Simulation summary

* vapor-phase ligand metathesis of Ga(C₂H₅)(CH₃)₂ with Al(CH₃)₃ giving Ga(CH₃)₃ and Al(C₂H₅)(CH₃)₂: collision-limit rate theory on PBE0-D3(BJ)//ωB97X-D3(BJ) (remark: not checked against measurements; no saddle was found, and the real rate may be far lower) common logarithm of an upper bound on the second-order rate coefficient in cm³ molecule⁻¹ s⁻¹ at 100 °C in the infinite-pressure limit -10.1, common logarithm of an upper bound on the second-order rate coefficient in cm³ molecule⁻¹ s⁻¹ at 200 °C in the infinite-pressure limit -10.0, common logarithm of an upper bound on the second-order rate coefficient in cm³ molecule⁻¹ s⁻¹ at 300 °C in the infinite-pressure limit -9.9, common logarithm of an upper bound on the second-order rate coefficient in cm³ molecule⁻¹ s⁻¹ at 400 °C in the infinite-pressure limit -9.8
* gas-phase proton-transfer reaction ScBr₂F + HF → ScBrF₂ + HBr: collision-limit rate theory on r2SCAN-D4//ωB97X-D3(BJ) (remark: the same calculation in ωB97M-V missed its lab check on rates; no saddle was found, and the real rate may be far lower) common logarithm of an upper bound on the second-order rate coefficient in cm³ molecule⁻¹ s⁻¹ at 100 °C in the infinite-pressure limit -9.3, common logarithm of an upper bound on the second-order rate coefficient in cm³ molecule⁻¹ s⁻¹ at 200 °C in the infinite-pressure limit -9.2, common logarithm of an upper bound on the second-order rate coefficient in cm³ molecule⁻¹ s⁻¹ at 300 °C in the infinite-pressure limit -9.2, common logarithm of an upper bound on the second-order rate coefficient in cm³ molecule⁻¹ s⁻¹ at 400 °C in the infinite-pressure limit -9.2
* gas-phase proton-transfer reaction Ti(NH₂)₃Br + NH₃ → Ti(NH₂)₄ + HBr: collision-limit rate theory on r2SCAN-D4//ωB97X-D3(BJ) (remark: the same calculation in ωB97M-V missed its lab check on rates; no saddle was found, and the real rate may be far lower) common logarithm of an upper bound on the second-order rate coefficient in cm³ molecule⁻¹ s⁻¹ at 100 °C in the infinite-pressure limit -24.4, common logarithm of an upper bound on the second-order rate coefficient in cm³ molecule⁻¹ s⁻¹ at 200 °C in the infinite-pressure limit -21.1, common logarithm of an upper bound on the second-order rate coefficient in cm³ molecule⁻¹ s⁻¹ at 300 °C in the infinite-pressure limit -18.9, common logarithm of an upper bound on the second-order rate coefficient in cm³ molecule⁻¹ s⁻¹ at 400 °C in the infinite-pressure limit -17.3
* vapor-phase ligand metathesis of TiH₂Cl₂ with SiH₄ giving TiH₃Cl and SiH₃Cl: collision-limit rate theory on ωB97M-V//ωB97X-D3(BJ) (remark: not checked against measurements; no saddle was found, and the real rate may be far lower; the pair may lose H2 instead; one step's saddle wasn't found in DFT) common logarithm of an upper bound on the second-order rate coefficient in cm³ molecule⁻¹ s⁻¹ at 100 °C in the infinite-pressure limit -25.1, common logarithm of an upper bound on the second-order rate coefficient in cm³ molecule⁻¹ s⁻¹ at 200 °C in the infinite-pressure limit -21.6, common logarithm of an upper bound on the second-order rate coefficient in cm³ molecule⁻¹ s⁻¹ at 300 °C in the infinite-pressure limit -19.3, common logarithm of an upper bound on the second-order rate coefficient in cm³ molecule⁻¹ s⁻¹ at 400 °C in the infinite-pressure limit -17.7